Calculated properties

- reaction GeCl2(g) → GeCl(g) + Cl(g): ωB97M-V//ωB97X-D3(BJ) (remark: not checked against measurements) bond dissociation energy at 0 K 4.07 eV
- the gas-phase dissociation ZnF(acac) → ZnF + acac, acac: acetylacetonato: ωB97M-V//ωB97X-D3(BJ) (remark: not checked against measurements) bond dissociation energy at 0 K 4.07 eV
- reaction SiF3I(g) → SiF3(g) + I(g): r2SCAN-D4//ωB97X-D3(BJ) (remark: not checked against measurements) bond dissociation energy at 0 K 3.30 eV
- gas-phase dissociation BMe(NEtMe) → B(NEtMe) + CH3: B2GP-PLYP-D3(BJ)//ωB97X-D3(BJ) (remark: not checked against measurements) bond dissociation energy at 0 K 2.92 eV
- cleavage of the MoO2–NH2 bond in gas-phase MoO2(NH2): CCSD(T)//ωB97X-D3(BJ) (remark: not checked against measurements; some of this molecule's thresholds have a large triples correction) bond dissociation energy at 0 K 4.26 eV
- gas-phase dissociation AsCl2(NEt2) → AsCl(NEt2) + Cl: r2SCAN-D4//ωB97X-D3(BJ) (remark: not checked against measurements) bond dissociation energy at 0 K 3.30 eV
- Co–SiH3 bond cleavage in gas-phase Co(SiH3): ωB97M-V//ωB97X-D3(BJ) (remark: not checked against measurements) bond dissociation energy at 0 K 2.67 eV
- reaction GeI2(g) → GeI(g) + I(g): r2SCAN-D4//ωB97X-D3(BJ) (remark: not checked against measurements) bond dissociation energy at 0 K 2.73 eV
- gas-phase dissociation ZnMeBr → ZnBr + CH3: r2SCAN-D4//ωB97X-D3(BJ) (remark: not checked against measurements) bond dissociation energy at 0 K 2.94 eV
- the gas-phase dissociation AlCl2(NH2) → AlCl2 + NH2: r2SCAN-D4//ωB97X-D3(BJ) (remark: not checked against measurements) bond dissociation energy at 0 K 4.32 eV
- Rh–Cl bond in gas-phase RhCl: PBE0-D3(BJ)//ωB97X-D3(BJ) (remark: not checked against measurements; a ground state's spin is unsure; an atom's spin-orbit lowering may be too small) bond dissociation energy at 0 K 3.51 eV
- gas-phase dissociation YCl2(OiPr) → YCl(OiPr) + Cl: ωB97M-V//ωB97X-D3(BJ) (remark: not checked against measurements) bond dissociation energy at 0 K 5.36 eV
- gas-phase dissociation SnMe(NH2) → SnMe + NH2: ωB97M-V//ωB97X-D3(BJ) (remark: not checked against measurements) bond dissociation energy at 0 K 3.23 eV
- gas-phase dissociation BCl3(OMe2) → BCl3 + Me2O: B2GP-PLYP-D3(BJ)//ωB97X-D3(BJ) (remark: not checked against measurements) bond dissociation energy at 0 K 0.52 eV
- reaction HfHF(g) → HfH(g) + F(g): ωB97M-V//ωB97X-D3(BJ) (remark: not checked against measurements; spin-contaminated) bond dissociation energy at 0 K 6.75 eV
- the gas-phase dissociation ZrOI → ZrO + I: r2SCAN-D4//ωB97X-D3(BJ) (remark: not checked against measurements; a ground state's spin is unsure) bond dissociation energy at 0 K 3.53 eV
- reaction Ge(SiCl3)Cl3(g) → Ge(SiCl3)Cl2(g) + Cl(g): r2SCAN-D4//ωB97X-D3(BJ) (remark: not checked against measurements) bond dissociation energy at 0 K 3.75 eV
- reaction GeOCl(g) → GeO(g) + Cl(g): PBE0-D3(BJ)//ωB97X-D3(BJ) (remark: not checked against measurements) bond dissociation energy at 0 K 1.61 eV
- gas-phase dissociation AsH2(NEt2) → AsH(NEt2) + H: ωB97M-V//ωB97X-D3(BJ) (remark: not checked against measurements) bond dissociation energy at 0 K 2.79 eV
- the gas-phase dissociation Mn(allyl)2 → Mn(allyl) + allyl: PBE0-D3(BJ)//ωB97X-D3(BJ) (remark: not checked against measurements; a ground state's spin is unsure) bond dissociation energy at 0 K 2.05 eV
- gas-phase dissociation SeMe(NCO) → Se(NCO) + CH3: CCSD(T)//ωB97X-D3(BJ) (remark: not checked against measurements) bond dissociation energy at 0 K 2.60 eV
- reaction Al(CF3)Cl(g) → Al(CF3)(g) + Cl(g): B2GP-PLYP-D3(BJ)//ωB97X-D3(BJ) (remark: not checked against measurements) bond dissociation energy at 0 K 3.40 eV
- gas-phase dissociation APTES → CH3CH2OSi(O)(OCH2CH3)CH2CH2CH2NH2 + C2H5, parent molecule: (3-aminopropyl)triethoxysilane: ωB97M-V//ωB97X-D3(BJ) (remark: not checked against measurements) bond dissociation energy at 0 K 3.85 eV
- reaction GaH2(OH2)(g) → GaH(OH2)(g) + H(g): B2GP-PLYP-D3(BJ)//ωB97X-D3(BJ) (remark: not checked against measurements) bond dissociation energy at 0 K 1.75 eV
- the gas-phase dissociation CFCl2I → CCl2I + F: CCSD(T)//ωB97X-D3(BJ) (remark: not checked against measurements) bond dissociation energy at 0 K 4.39 eV
- the gas-phase dissociation NHBr → NH + Br: r2SCAN-D4//ωB97X-D3(BJ) (remark: not checked against measurements) bond dissociation energy at 0 K 2.29 eV
- the gas-phase dissociation RuI(CO)4 → RuI(CO)3 + CO: B2GP-PLYP-D3(BJ)//ωB97X-D3(BJ) (remark: not checked against measurements) bond dissociation energy at 0 K 1.31 eV
- the gas-phase dissociation CF3COOH → CF3 + HOCO, parent molecule: trifluoroacetic acid: r2SCAN-D4//ωB97X-D3(BJ) (remark: not checked against measurements) bond dissociation energy at 0 K 3.58 eV
- cleavage of the AlBr3–C2H4 bond in gas-phase AlBr3(C2H4): PBE0-D3(BJ)//ωB97X-D3(BJ) (remark: not checked against measurements) bond dissociation energy at 0 K 0.58 eV
- gas-phase dissociation BMe(NH2) → BMe + NH2: r2SCAN-D4//ωB97X-D3(BJ) (remark: not checked against measurements) bond dissociation energy at 0 K 4.84 eV
- gas-phase dissociation Si(vinyl)Cl → Si(vinyl) + Cl: CCSD(T)//ωB97X-D3(BJ) (remark: not checked against measurements) bond dissociation energy at 0 K 4.50 eV
- gas-phase dissociation Zn(OH)(iPr-amd) → Zn(iPr-amd) + OH, iPr-amd: N,N'-diisopropylacetamidinato: PBE0-D3(BJ)//ωB97X-D3(BJ) (remark: not checked against measurements) bond dissociation energy at 0 K 4.14 eV